InMnGaF₆ (P312, #149); MS2; E_form -2.21 eV atom⁻¹
Li4NiN2 (Immm); HSE06 hybrid DFT (remark: not the ground state); E_form -0.40 eV atom⁻¹